Calculated properties

At the HSEsol level, TaMo6 (space group #69) shows an average DOS within approximately ±0.2 eV of the Fermi level of 0.409 states/eV per atom.
At the GFN1-xTB (tight binding) level, PbSiGe6 (space group #82) shows an average DOS within approximately ±0.2 eV of the Fermi level of 0.041 states/eV per atom.
At the MS-PBEl level, Ca2TaPbO6 (space group #146) (remark: doubtful: the average over energy may be far from the value at the Fermi level itself, and can even change the other way) shows an average DOS within approximately ±0.2 eV of the Fermi level of 0.351 states/eV per atom.
According to DFT (r2SCAN), VFeIrNi (space group #47) (remark: doubtful) has an average DOS within approximately ±0.2 eV of the Fermi level of 0.484 states/eV per atom, an average electron speed at the Fermi level of 3.741 10⁵ m/s, a spin polarization around the Fermi energy of -65.40 % and a maximum site-projected spin moment of 2.795 μB.
At the DFT (r2SCAN) level, Sr2Pt3AuGa4 (space group #115) shows an average DOS within approximately ±0.2 eV of the Fermi level of 0.462 states/eV per atom.
At the hybrid DFT (HSE06) level, AgSnSb (space group #156) (-0.5% equibiaxial strain in (0001)) shows an average DOS within approximately ±0.2 eV of the Fermi level of 0.357 states/eV per atom and an average electron speed at the Fermi level of 9.446 10⁵ m/s.
At the optB86b-vdW level, ZrSeTe (space group #71) (P = 4.5 GPa) shows an average DOS within approximately ±0.2 eV of the Fermi level of 0.831 states/eV per atom.
According to LAK, Hf3Ni3Ge2Si (space group #189) (+3.6% equibiaxial strain in (10-10)) has an average DOS within approximately ±0.2 eV of the Fermi level of 0.433 states/eV per atom.
At the v2-sregTM level, Fe3In (space group #223) (at the lattice parameters of Fe3Cd) shows an average DOS within approximately ±0.2 eV of the Fermi level of 0.562 states/eV per atom, a spin polarization around the Fermi energy of -26.11 % and a maximum site-projected spin moment of 2.568 μB.
According to DFT-PBEsol, BaGd2Se3 (space group #164) (at the lattice parameters of BaLa2Se3) has an average DOS within approximately ±0.2 eV of the Fermi level of 1.718 states/eV per atom, a spin polarization around the Fermi energy of -76.65 %, an arithmetic mean of the Voigt and Reuss shear moduli of 29.43 GPa, a Young's modulus (Voigt–Reuss–Hill average) of 70.91 GPa, a second-order elastic constant C11 of 75.59 GPa and a second-order elastic constant C12 of 15.92 GPa.
According to DFT (r2SCAN), Ru9Pt (space group #187) has an average DOS within approximately ±0.2 eV of the Fermi level of 0.850 states/eV per atom.
At the DFT (r2SCAN) level, C15 TiCo2 (space group Fd-3m) shows an average DOS within approximately ±0.2 eV of the Fermi level of 1.335 states/eV per atom, an arithmetic mean of the Voigt and Reuss shear moduli of 114.7 GPa, a Young's modulus (Voigt–Reuss–Hill average) of 294.6 GPa, a second-order elastic constant C11 of 353.5 GPa, a second-order elastic constant C12 of 164.8 GPa and a second-order elastic constant C44 of 130.7 GPa.
At the DFT (r2SCAN) level, A15 Cr3Ge (-4.5% equibiaxial strain in (111)) (remark: doubtful: the average over energy may be far from the value at the Fermi level itself, and can even change the other way) shows an average DOS within approximately ±0.2 eV of the Fermi level of 0.685 states/eV per atom.
According to SCAN+rVV10, Sr4N4ClF (space group #5) (at the lattice parameters of Ba4N4ClF) has an average DOS within approximately ±0.2 eV of the Fermi level of 0.450 states/eV per atom.
According to hybrid DFT (HSE06), ZrS (space group #129) (-1.5% equibiaxial strain in (110)) has an average DOS within approximately ±0.2 eV of the Fermi level of 0.464 states/eV per atom.
According to DFT-PBEsol, RuAg2Cu3 (space group #156) (+2.4% equibiaxial strain in (0001)) has an average DOS within approximately ±0.2 eV of the Fermi level of 0.647 states/eV per atom, a spin polarization around the Fermi energy of 3.00 % and a mean biaxial stress (tension positive) of 6.733 GPa.
According to r2SCAN+SOC, HfTiZr4Si4 (space group #83) (+2% equibiaxial strain in (001)) has an average DOS within approximately ±0.2 eV of the Fermi level of 0.827 states/eV per atom, an energy difference ΔE with respect to the unstrained lattice of 11.51 meV/atom and a mean biaxial stress (tension positive) of 4.728 GPa.
According to SCAN+rVV10, AgIn5 (space group #65) has an average DOS within approximately ±0.2 eV of the Fermi level of 0.408 states/eV per atom.
According to HSE06+D3(BJ), NbW2S2Se4 (space group #156) has an average DOS within approximately ±0.2 eV of the Fermi level of 0.257 states/eV per atom.
According to DFT (LDA), NbMnPd6 (space group #123) (P = 10 GPa) has an average DOS within approximately ±0.2 eV of the Fermi level of 0.324 states/eV per atom, a spin polarization around the Fermi energy of 36.31 % and a maximum site-projected spin moment of 3.823 μB.
According to DFT-PBEsol, Cs4InCuAs2 (space group #12) has an average DOS within approximately ±0.2 eV of the Fermi level of 0.725 states/eV per atom.
At the DFT (r2SCAN) level, ScRhIn5 (space group #123) (-0.5% uniaxial strain parallel to [100]) shows an average DOS within approximately ±0.2 eV of the Fermi level of 0.296 states/eV per atom, an energy difference ΔE with respect to the unstrained lattice of 0.241 meV/atom and a uniaxial stress (tension positive) of -0.595 GPa.
At the v2-sregTM level, TiMo2Se6 (space group #156) (under +3.6% shear between [1-100] and [11-20]) (remark: doubtful: the average over energy may be far from the value at the Fermi level itself, and can even change the other way) shows an average DOS within approximately ±0.2 eV of the Fermi level of 0.158 states/eV per atom.
At the DFT-PBEsol level, CoPtNi (space group P3m1) (+1.5% biaxial strain in the (11-20) plane) shows an average DOS within approximately ±0.2 eV of the Fermi level of 1.202 states/eV per atom, an average electron speed at the Fermi level of 3.201 10⁵ m/s, a spin polarization around the Fermi energy of -70.82 %, a maximum site-projected spin moment of 1.840 μB, an energy difference ΔE with respect to the unstrained lattice of 7.788 meV/atom and a mean biaxial stress (tension positive) of 6.671 GPa.